First-principles data

With DFT-r2SCAN, we obtain for a (0 0 1)-oriented surface of Nb4Ta3B4C4 in Immm (remark: on (001), O next to Nb, H to C) a r2SCAN dissociative adsorption energy of H2O (adjacent fragments) of -0.24 eV.
With DFT-r2SCAN, we obtain for the (001) surface of Ta2WAu in P4/mmm (remark: on the Ta side of (001), O next to Ta, H to Ta and W) a r2SCAN dissociative adsorption energy of H2O (adjacent fragments) of -2.37 eV.
With DFT-r2SCAN, we obtain for a (0 0 1)-oriented surface of Sn2Zn7MgPb2O8 in P1 (remark: on the MgO side of (001), O next to Mg, H to O) a r2SCAN dissociative adsorption energy of H2O (adjacent fragments) of -0.92 eV.
With DFT-r2SCAN, we obtain for a (1 1 0)-oriented surface of γ-Zn8Cu5 (remark: on (110), next to Cu and Zn) a r2SCAN dissociative adsorption energy of H2O (adjacent fragments) of -0.33 eV.